Task: estimate the PBE0-D3(BJ) result for gaseous NiCl2(OH2).
Answer: Ni-Cl bond length (central atom to ligand) 2.115 angstrom, Ni-O bond length (central atom to ligand) 2.021 angstrom, IAO net atomic charge on the central nickel atom 1.18 e and Bader charge of the central Ni atom 1.14 e